DFT results

| compound | space group | system | functional | remark | WF [eV] |
|---|---|---|---|---|---|
| tetragonal Ru₄VZr₅(110) | P4/mmm | film 4.6 angstroms in thickness | r2SCAN | not the ground state; doubtful | 3.87 |